First-principles data

According to PBEsol, orthorhombic Ta5Nb in Cmmm, #65 (remark: without LO-TO splitting) has a highest phonon wavenumber at q = 0 (without LO–TO splitting) of 190 cm⁻¹.

According to HSE06, tetragonal PbNb2GaSb2 in P-4m2, #115 (keeping the GeNb2GaSb2 lattice) (remark: without LO-TO splitting) has a highest phonon wavenumber at q = 0 (without LO–TO splitting) of 262 cm⁻¹.